Calculated properties

At the HSE06 on r2SCAN geometries level, an O atom (neighbours Ga at 1.85 Å (which has 4 O), Zn at 2.06 Å (5 O), In at 2.18 Å (5 O); 1.74 Å from the defect) at an O vacancy (charge +2; the missing O was bonded to 2 In and 2 Zn; nearest metals In at 2.0 Å, Zn at 2.5 Å, In at 2.6 Å, Zn at 3.1 Å and Zn at 3.3 Å) in a-InGaZnO₄ (low density, 5.53 g/cc) (remark: such values missed their lab check; a learned potential made the glass; includes a lasting rearrangement of the glass) shows a ¹⁷O NMR quadrupolar coupling parameter C_Q of -4.36 MHz and an EFG asymmetry parameter η of 0.53.